Calculations on GaAg [Pm-3m, cubic] with DFT (PBEsol) yield a ΔH_f of 0.04 eV atom⁻¹. With MACE-MPA-0 (machine-learned potential), we obtain for Al3Ir2Ru4Ti3 [P-3m1, trigonal] a ΔH_f of -0.89 eV atom⁻¹. With PET-OMat-S (machine-learned potential), we obtain for NiPd2Fe3 [Imma, orthorhombic] a ΔH_f of -0.04 eV atom⁻¹. Calculations on HgCd2Mg3Se6 [P3m1, trigonal] with DFT (PBEsol) yield a ΔH_f of -0.82 eV atom⁻¹. Calculations on InHf4C2As [P-6m2, hexagonal] with DFT (PBEsol) yield a ΔH_f of -0.92 eV atom⁻¹. Calculations on ZnPt3Sc4 [P4/mmm, tetragonal] with DFT (PBEsol) yield a ΔH_f of -1.02 eV atom⁻¹. Calculations on MnPd6In [Cmcm] with DFT (PBEsol) yield a ΔH_f of -0.32 eV atom⁻¹. Calculations on HfV3CN3 [P4/mmm, tetragonal] with DFT (PBEsol) yield a ΔH_f of -1.03 eV atom⁻¹. Calculations on PbZn2SnS4 [Pmmm] with DFT (PBEsol) yield a ΔH_f of -0.38 eV atom⁻¹. With DFT (PBEsol), we obtain for Pt2TiSe5Te [P3m1, trigonal] (remark: doubtful: it includes the strain energy of another functional's geometry) a ΔH_f of -0.54 eV atom⁻¹. Calculations on ZrNi2As2 [I4/mmm] with MS-PBEl yield a ΔH_f of -0.59 eV atom⁻¹. With r²SCAN+rVV10, we obtain for MnZrTe4 [P-3m1, trigonal] a ΔH_f of -0.72 eV atom⁻¹. Calculations on Ti3Fe4Si [Im-3m, cubic] with DFT (PBEsol) yield a ΔH_f of -0.61 eV atom⁻¹. Calculations on ScHf2NbC4 [P2/m] with BEEF-vdW yield a ΔH_f of -0.83 eV atom⁻¹. With DFT (PBEsol), we obtain for ordered LaTa0.5Nb0.5O4 [P-1, triclinic] a ΔH_f of -3.30 eV atom⁻¹. Calculations on CuIn3 [P3m1] with DFT (PBEsol) yield a ΔH_f of 0.10 eV atom⁻¹.